Q: What does MACE-MPA-0 (machine-learned potential) give for monoclinic Y2ScAu3O6 in C2/m?
A: The G_Hill is 35.67 GPa, the E_VRH is 97.03 GPa, the Poisson's ratio ν_H in the Hill approximation is 0.360, the speed of sound (longitudinal, polycrystalline) is 4.574 km s⁻¹, the polycrystalline transverse sound velocity is 2.140 km s⁻¹ and the Debye temperature Θ_D from the average sound velocity is 283.7 K.

Q: What does PET-MAD-S 1.6 (machine-learned potential) give for Cd4Zn2Se2Te3S in P1?
A: The G_Hill is 17.07 GPa, the E_VRH is 45.66 GPa, the highest Γ-point phonon frequency of the simulation cell is 276.3 cm⁻¹, the energy of mixing ΔE_mix (reference states: Cd2ZnSeTe2 and Cd2ZnSeS2, both in space group Cmc21) is 11.88 meV atom⁻¹, the Poisson's ratio ν_H in the Hill approximation is 0.337 and the speed of sound (longitudinal, polycrystalline) is 3.550 km s⁻¹.

Task: estimate the vdW-DF3-opt2 result for orthorhombic RbKAlF5 in Pmmm.
Answer: G_Hill 17.57 GPa, E_VRH 44.14 GPa, Poisson's ratio ν_H in the Hill approximation 0.256, speed of sound (longitudinal, polycrystalline) 4.212 km s⁻¹ and polycrystalline transverse sound velocity 2.412 km s⁻¹

Q: What does HSE06 hybrid DFT give for cubic SrMg2In in F-43m?
A: The G_Hill is 17.86 GPa, the E_VRH is 45.16 GPa, the elastic tensor component C11 is 46.86 GPa, the elastic tensor component C12 is 24.38 GPa, the elastic tensor component C44 is 24.37 GPa and the Poisson's ratio ν_H in the Hill approximation is 0.264.

Task: estimate the GGA-PBEsol result for Mg4CdO5 in C2/m.
Answer: G_Hill 96.90 GPa, E_VRH 240.3 GPa, Poisson's ratio ν_H in the Hill approximation 0.240, speed of sound (longitudinal, polycrystalline) 7.730 km s⁻¹ and polycrystalline transverse sound velocity 4.522 km s⁻¹

Task: estimate the PET-MAD-S 1.6 (machine-learned potential) result for trigonal Pt2In2Sn in P-3m1.
Answer: G_Hill 26.65 GPa, E_VRH 73.47 GPa, elastic tensor component C11 142.1 GPa, elastic tensor component C12 88.30 GPa, elastic tensor component C13 83.21 GPa and elastic tensor component C33 117.2 GPa

Task: estimate the PET-OMAD-S (machine-learned potential) result for tetragonal Au2CdSiTe4 in I-42m.
Answer: G_Hill 15.95 GPa, E_VRH 43.60 GPa, elastic tensor component C11 68.63 GPa, elastic tensor component C12 49.38 GPa, elastic tensor component C13 47.70 GPa and elastic tensor component C33 65.28 GPa

Task: estimate the PBE0-1/3 result for trigonal In2SiGeO6 in P31m.
Answer: G_Hill 56.53 GPa, E_VRH 148.0 GPa, highest Γ-point phonon frequency of the simulation cell 869.9 cm⁻¹, energy of mixing ΔE_mix (reference states: InGeO3 and InSiO3, both in space group P-31m) -13.12 meV atom⁻¹, Poisson's ratio ν_H in the Hill approximation 0.309 and speed of sound (longitudinal, polycrystalline) 6.334 km s⁻¹

Q: What does r2SCAN meta-GGA give for monoclinic PbSi3O8 in P2/m?
A: The G_Hill is 143.6 GPa, the E_VRH is 361.7 GPa, the Poisson's ratio ν_H in the Hill approximation is 0.260, the speed of sound (longitudinal, polycrystalline) is 8.365 km s⁻¹ and the polycrystalline transverse sound velocity is 4.766 km s⁻¹.

Q: What does MACE-MPA-0 (machine-learned potential) give for HfMn3P2 in I4mm?
A: The G_Hill is 64.98 GPa, the E_VRH is 169.8 GPa, the elastic tensor component C11 is 212.8 GPa, the elastic tensor component C12 is 129.1 GPa, the elastic tensor component C13 is 103.7 GPa and the elastic tensor component C33 is 218.0 GPa.

Task: estimate the PET-OMAD-S (machine-learned potential) result for tetragonal CaIrRuSn2 in I-4m2.
Answer: G_Hill 29.24 GPa, E_VRH 79.75 GPa, elastic tensor component C11 134.4 GPa, elastic tensor component C12 65.00 GPa, elastic tensor component C13 84.79 GPa and elastic tensor component C33 146.8 GPa

Q: What does PET-OMat-S (machine-learned potential) give for tetragonal Rh2Fe3 in I4/mmm?
A: The G_Hill is 72.16 GPa, the E_VRH is 191.3 GPa, the elastic tensor component C11 is 242.7 GPa, the elastic tensor component C12 is 149.6 GPa, the elastic tensor component C13 is 158.9 GPa and the elastic tensor component C33 is 226.1 GPa.